Computed values

CH7ClCuN2O6 (Pnma) by r2SCAN+U+rVV10 -> ⟨V_Bader⟩(Cu) 10.3 Å^3, ⟨V_Bader⟩(C) 5.3 Å^3, ⟨V_Bader⟩(O) 15.7 Å^3, ⟨V_Bader⟩(N) 14.7 Å^3, ⟨V_Bader⟩(H) 3.7 Å^3, ⟨V_Bader⟩(Cl) 5.5 Å^3
ZrP2S7 (Fddd) by r2SCAN+rVV10 -> valence-band separation E_v1 − E_v2 0.02 eV
Al5PdNiCa (Imm2) by r2SCAN -> wavelength of the dip in reflectivity 570 nm, reflectance at the dip 52 %
CrTlAsO6 (C2) by r2SCAN -> zz component of the As electric-field-gradient tensor in its principal axis system 5.61 ×10²¹ V/m², asymmetry parameter of the electric field gradient at As 0.12, size of the As NMR quadrupolar coupling C_Q 42.2 MHz, As NQR frequency ν_NQR (highest line) 21.1 MHz
Ca3Pd2As4 (C2/m) by r2SCAN -> Pd 4d orbital occupancy per atom 9.4, centroid of the occupied Pd 4d PDOS (E_F = 0) -3.24 eV, As 4s orbital occupancy per atom 1.7, centroid of the occupied As 4s PDOS (E_F = 0) -11.36 eV, As 4p orbital occupancy per atom 4.0, centroid of the occupied As 4p PDOS (E_F = 0) -3.48 eV
V2Mn3Si (Cmmm) by r2SCAN -> σ_abs/V for a small spherical nanoparticle in water at λ = 400–700 nm 10 μm²/μm³, σ_abs/V for a small spherical nanoparticle in water at λ = 700–1350 nm 4.4 μm²/μm³
Ir2Mg2B (Cmmm) by r2SCAN -> density of states at the Fermi level 0.15 per eV per atom
PdPtCu3 (C2/m) by r2SCAN -> interband ε_2 averaged over 800–2500 nm 40